With rVV10, we obtain for ordered Ta₀.₅Nb₀.₅OI₂ [Cm] (remark: doubtful: the cell and its end members may not have kept one structure) an energy of mixing from TaOI2 and NbOI2 in the C2/m structure of -1.813 meV/atom.